[r2SCAN and HSE06] BaLaCuO2(BO3) in P4bm (remark: signs depend on the cell's orientation): piezoelectric coefficient d15 = 4.8 pC/N, piezoelectric coefficient d31 = -1.2 pC/N, piezoelectric coefficient d33 = 8.9 pC/N